Calculated properties

SiO2 glass, reaction Si-O + H2S → Si-SH + H-O of one molecule with one Si-O bond, scission of a representative 1.61 Å bond, with 4 O around the attacked silicon and 2 Si subtending 158° at the leaving oxygen / rev-vdW-DF2 on r²SCAN+rVV10 geometries (remark: the same calculation in r2SCAN+rVV10 missed its lab check on reaction energies; a learned potential made the glass) / ΔEr with respect to the isolated gas molecule and the empty glass host (exothermic if < 0) 1.44 eV
amorphous InGaZnO4 generated with a cooling rate of 3 K/ps, Ga atom (bonded to 4 O at 1.79 to 1.89 Å), non-defective cell, melt-quench realization 3 / LAK on r²SCAN geometries (remark: such values missed their lab check; a learned potential made the glass) / nuclear quadrupole coupling constant C_Q of ⁷¹Ga -21.0 MHz